DFT results

threefold-coordinated Si atom with one dangling bond and three Si neighbours, near the interface between HfO2 and Si(001), 0.7 Å into the Si from interface 2, the lower (001) face of Si against HfO2, total charge 0, reaction: Si-Cl + H2O → Si-OH + HCl / RPBE (remark: one path at one site in one model; an end point may not be fully relaxed; the climb out of an intermediate well exceeds this barrier; more than one step, with one saddle converged; not checked against measurements) / E_TS − E_IS: 0.88 eV
near-interface O vacancy in HfO2/SiO2/strained Si0.5Ge0.5(001) (in-plane lattice constant of Si), 0.7 Å into the amorphous SiO2 from interface 1, the upper (001) face of Si0.5Ge0.5 against SiO2, total charge 0, reaction: Si-Si + H2O → Si-OH + H-Si / RPBE (remark: one path at one site in one model; not checked against measurements) / E_TS − E_IS: 0.71 eV / back-reaction barrier, E_b,rev: 1.88 eV / reaction energy: -1.18 eV
Al2SiO5/GaN(0001) interface with a nearby oxygen vacancy, 1.1 Å into the amorphous Al2SiO5 from interface 2, the N face, (000-1), of GaN against Al2SiO5, total charge 0, reaction: among the atoms of the O vacancy + H2, a step that breaks Al-Si and H-H and forms Al-H, Al-H, Al-H, O-Si and Si-H / RPBE (remark: one path at one site in one model; a more direct path may be much lower; not checked against measurements) / E_TS − E_IS: 1.68 eV / back-reaction barrier, E_b,rev: 1.76 eV
threefold-coordinated Si atom with one dangling bond and three Si neighbours, near the interface between HfSiO4 and Si(001), 0.6 Å into the Si from interface 1, the upper (001) face of Si against HfSiO4, total charge -1, reaction: Si-H + H in a bond of the channel → bare Si + H2 / HISS (remark: one path at one site in one model; the bonds that change differ from those named; an end point may not be fully relaxed; the same calculation in HSE06 missed its lab check) / E_TS − E_IS: 1.13 eV / back-reaction barrier, E_b,rev: 1.06 eV / reaction energy: 0.08 eV
O dangling bond (backed by two Hf) near the interface of amorphous HfO2 on monolayer MoS2, 1.4 Å into the amorphous HfO2 from interface 2, total charge 0, reaction: O-H + H′2 → O-H′ + HH′ / RPBE (remark: one path at one site in one model; not checked against measurements) / E_TS − E_IS: 1.22 eV / back-reaction barrier, E_b,rev: 1.27 eV / reaction energy: -0.05 eV
silicon dangling bond back-bonded to three oxygen atoms near the interface of SiO2 with Si0.5Ge0.5(001) coherently strained to Si, 3.6 Å into the amorphous SiO2 from interface 2, total charge 0, reaction: Si-H + H2O → Si-OH + H2 / HSE06 hybrid DFT (remark: one path at one site in one model; an end point may not be fully relaxed; not checked against measurements) / E_TS − E_IS: 1.55 eV
O vacancy near the interface of orthorhombic Hf0.5Zr0.5O2(100) on amorphous Al2O3, 0.8 Å into the orthorhombic Hf0.5Zr0.5O2 from interface 1, total charge +1, reaction: H in the O vacancy → the vacancy + H on a nearby anion / HSE06 hybrid DFT (remark: one path at one site in one model; a higher saddle may be missing; not checked against measurements) / E_TS − E_IS: 3.71 eV
O vacancy near the SiO2/GaN interface, polar faces of GaN, 1.1 Å into the amorphous SiO2 from interface 2, the N face, (000-1), of GaN against SiO2, total charge 0, reaction: Si-Si + H2O → Si-OH + H-Si / HSE06 hybrid DFT (remark: one path at one site in one model; the bonds that change differ from those named; not checked against measurements) / E_TS − E_IS: 2.12 eV / back-reaction barrier, E_b,rev: 1.74 eV / reaction energy: 0.37 eV
N dangling bond (backed by three Si) near the interface of Si3N4 on Si(111), 5.2 Å into the amorphous Si3N4 from interface 1, total charge 0, reaction: N-H + H′2 → N-H′ + HH′ / HSE06 hybrid DFT (remark: one path at one site in one model; more than one step, with one saddle converged; not checked against measurements) / E_TS − E_IS: 1.58 eV / back-reaction barrier, E_b,rev: 1.58 eV
a regular Si-Ge bond near the interface of SiO2 on Ge(001), 0.2 Å into the amorphous SiO2 from interface 2, total charge 0, reaction: Si-Ge + H2O → Si-OH + H-Ge / r2SCAN meta-GGA (remark: one path at one site in one model; not checked against measurements) / E_TS − E_IS: 0.96 eV / back-reaction barrier, E_b,rev: 1.01 eV / reaction energy: -0.06 eV
•Ga≡As3 defect near the HfO2/GaAs(110) interface, 1.0 Å into the GaAs from interface 1, the upper (110) face of GaAs against HfO2, total charge +1, reaction: Ga-H + H in a bond of the channel → bare Ga + H2 / HSE06 hybrid DFT (remark: one path at one site in one model; the bonds that change differ from those named; not checked against measurements) / E_TS − E_IS: 0.56 eV / back-reaction barrier, E_b,rev: 0.78 eV / reaction energy: -0.22 eV
dangling bond on Si bonded to two C and one O, near the interface between SiO2 and the underlying 3C-SiC(001), 0.7 Å into the 3C-SiC from interface 1, total charge 0, reaction: Si• + H2 → Si-H + H / HISS (remark: one path at one site in one model; the same calculation in HSE06 missed its lab check) / E_TS − E_IS: 0.68 eV / back-reaction barrier, E_b,rev: 0.11 eV / reaction energy: 0.57 eV
SiO2 on fully strained Si0.75Ge0.25(001) (a_∥ = a_Si), Si dangling bond (backed by two Si and one Ge, a model of the Pb1 centre) near the interface, 1.0 Å into the Si0.75Ge0.25 from interface 1, total charge 0, reaction: Si-F → bare Si + F in a nearby bond / HSE06 hybrid DFT (remark: one path at one site in one model; the bonds that change differ from those named; not checked against measurements) / E_TS − E_IS: 2.25 eV / back-reaction barrier, E_b,rev: 0.38 eV / reaction energy: 1.87 eV
•Ga≡N3 defect near the HfO2/GaN(0001) interface, 0.7 Å into the GaN from interface 1, the Ga face, (0001), of GaN against HfO2, total charge 0, reaction: Ga-H + H′2 → Ga-H′ + HH′ / r2SCAN+rVV10 (remark: one path at one site in one model; not checked against measurements) / E_TS − E_IS: 1.52 eV / back-reaction barrier, E_b,rev: 1.52 eV / reaction energy: 0.00 eV
Ga DB (As_2O back-bonded) near Al2O3/GaAs(001) with Ga termination, 0.8 Å into the GaAs from interface 1, the upper cation-terminated (001) face of GaAs against Al2O3, total charge 0, reaction: among the atoms of Ga• + HF, a step that breaks As-Ga, Al-O and F-H and forms Al-F / RPBE (remark: one path at one site in one model; a more direct path may be much lower; the start is hardly a minimum; not checked against measurements) / E_TS − E_IS: 0.00 eV
a regular As-As bond near the interface of Al2O3 on As-terminated In0.5Ga0.5As(001), 1.2 Å into the In0.5Ga0.5As from interface 1, the upper As-terminated (001) face of In0.5Ga0.5As against Al2O3, total charge 0, reaction: among the atoms of As-As + NH3, a step that breaks As-Al, O-Al and N-H and forms As-H / r2SCAN meta-GGA (remark: one path at one site in one model; a more direct path may be much lower; the reactants have a lower arrangement; not checked against measurements) / E_TS − E_IS: 1.15 eV
a regular Ge-O bond near the interface of Al2O3 on Ge(001), 0.1 Å into the amorphous Al2O3 from interface 1, the upper (001) face of Ge against Al2O3, total charge 0, reaction: Ge-O + H2 → Ge-H + H-O / HSE06 hybrid DFT (remark: one path at one site in one model; not checked against measurements) / E_TS − E_IS: 0.66 eV / back-reaction barrier, E_b,rev: 0.64 eV / reaction energy: 0.02 eV
missing O atom near the interface of a GeO2 film on Ge(001), 2.1 Å into the amorphous GeO2 from interface 1, total charge +1, reaction: Ge-H-Ge → Ge-Ge + H on a nearby anion / HISS (remark: one path at one site in one model; not checked against measurements) / E_TS − E_IS: 1.58 eV
Ge dangling bond backed by two Si and one Ge near the interface of SiO2 on relaxed Si0.25Ge0.75(001), 0.9 Å into the Si0.25Ge0.75 from interface 1, total charge 0, reaction: Ge-H + H′2 → Ge-H′ + HH′ / HISS (remark: one path at one site in one model; the same calculation in HSE06 missed its lab check) / E_TS − E_IS: 3.24 eV